VSSe, sheet, -1% biaxial strain in its plane; HSE06 (remark: doubtful); ionisation energy 6.65 eV
HfSe₂, 2D sheet; r2SCAN; ionisation energy 5.94 eV
GeS, 2D sheet; LDA; ionisation energy 5.15 eV
KI, 2D sheet; r2SCAN; ionisation energy 6.06 eV